| Formula | Symmetry | System | Method | Remark | Result |
|---|---|---|---|---|---|
| Ag1 Co2 Cu1 O4 | P-6m2, hexagonal | lattice parameters set to AgCuFe2O4 values | PBEsol | - | calculated Eg 0.2 eV |
| δ-Pd2Al3 | - | +2% biaxial strain parallel to (11-20) | r2SCAN | without LO-TO splitting | top zone-centre optical mode 324 1/cm |
| As1 Pt2 Te1 | P-6m2, hexagonal | - | AM05 | - | D(E) averaged from about 0.2 eV below to about 0.2 eV above EF 0.636 states/eV per atom; average Fermi velocity 5.275 10⁵ m/s |
| Ca1 F6 Pd1 | Fm-3m, cubic | +3% equibiaxial strain in (111), other strain components zero | r2SCAN | without LO-TO splitting | top zone-centre optical mode 592 1/cm |